DFT results

* monoclinic In(SeO₄)(OH) (space group P2₁/c, No. 14): HSE06+D3 formation energy per atom -1.1 eV/atom
* LaZrN2 (space group R-3m): r²SCAN formation energy per atom -1.8 eV/atom